Calculated properties

According to rVV10, InGeTe (R-3m, #166) has a cell volume per atom of 32.7 Å3/atom.

At the r2SCAN+SOC level, Rb2LiIrBr6 (rubidium lithium iridium bromide) (P-3m1, #164) (-2.4% biaxial strain in the (11-20) plane) shows a cell volume per atom of 29.5 Å3/atom.

According to PBEsol, NaScRuH6 (sodium scandium ruthenium hydride) (F-43m, #216) (remark: without LO-TO splitting) has a highest Γ-point phonon frequency of 1883 cm-1.

At the HSE06 level, cadmium diarsenide (I4122, #98) (-0.75% uniaxial strain along [110]) shows a cell volume per atom of 25.4 Å3/atom.

At the LDA level, Ti3Ge (titanium germanide) (Pm-3n, #223) shows a cell volume per atom of 15.0 Å3/atom.

According to r2SCAN, MgGeF4 (Amm2, #38) has a me* of 0.51 m_0.

According to r2SCAN, In5Ga2Sb3As4 (R3m) (-2.4% uniaxial strain along [0001]) has an E(ε) − E(0) of 4.969 meV per atom and an applied uniaxial stress (σ > 0 for tension) of -2.225 GPa.

According to PET-OMat-S (machine-learned potential), InGa3BBi5 (R3m, #160) has an enthalpy of formation of 0.29 eV per atom.

At the SOGGA level, Ra4SrO5 (radium strontium oxide) (I4/m, #87) shows a hole conductivity effective mass (directional harmonic mean) of 0.908 m_0.

At the HSE06 level, HgCd3STe3 (P3m1) shows a calculated direct band gap of 0.640 eV and a hole conductivity effective mass (directional harmonic mean) of 0.188 m_0.

At the MS2 level, the Sr-Ir-Zn compound SrIrZn (P-6m2, #187) shows a near-Fermi-level density of states (DOS, window half-width ≈ 0.2 eV) of 0.354 states/eV per atom and a mean Fermi speed of 6.573 10⁵ m/s.

According to PBEsol, BiSrAsO6 (P312, #149) (+2.4% biaxial strain in the (0001) plane, other dimensions held) has a lowest ω_opt(Γ) (< 0 if imaginary) of 107.1 cm-1.

According to r2SCAN-L, the Al-Ta-Pt compound AlTaPt2 (Pmm2, #25) has a calculated electronic band gap of 0.00 eV.

At the PBEsol level, CuSc2AsS2 (I-4m2) (remark: doubtful) shows an average high-frequency dielectric constant of 8.921 and a directionally averaged long-wavelength refractive index of 2.987.

At the r2SCAN level, Zn3Mg2S3Se2 (R3m, #160) shows a calculated electronic band gap of 2.35 eV.

According to LDA, CaSnF6 (Fm-3m) has an enthalpy of formation of -3.25 eV per atom.

At the HSE06+D3(BJ) level, HfSn2S6 (hafnium tin sulfide) (P-31m, #162) shows a cell volume per atom of 21.9 Å3/atom.

At the PBEsol level, the Ru-Cu-Zn compound Ru2CuZn (P4mm, #99) shows a lowest ω_opt(Γ) (< 0 if imaginary) of 132.1 cm-1, a phonon-limited in-plane resistivity ρab at room temperature of 7.478 μΩ·cm, a phonon-induced electrical resistivity in the c direction at room temperature of 21.68 μΩ·cm, an electron-phonon coupling strength λ of 0.211 and an electron MFP at room temperature of 12.59 nm.

At the r2SCAN+rVV10 level, ordered Zr3Se0.5S1.5 (Amm2, #38) shows a mixing energy relative to Zr3Se2 and Zr3S2 in the I4/mmm structure of 12.37 meV per atom.

At the MACE-MPA-0 (machine-learned potential) level, the Zr-W-Pt compound Zr6WPt (I4/mmm, #139) (on the lattice of Nb6WPt) shows a lowest ω_opt(Γ) (< 0 if imaginary) of 105.1 cm-1.

At the MACE-MPA-0 (machine-learned potential) level, Li2In2STe3 (C2) shows a bulk modulus K of 28 GPa.

At the WC level, Ca3SbBrCl2 (P4/mmm, #123) shows a me* of 0.37 m_0.

According to RPA@r2SCAN, CaAg2Se2 (calcium silver selenide) (I4/mmm, #139) has an enthalpy of formation of -0.84 eV per atom.

According to PET-OMat-S (machine-learned potential), kesterite ZnAg2SiS4 (remark: without LO-TO splitting) has a highest Γ-point phonon frequency of 470 cm-1.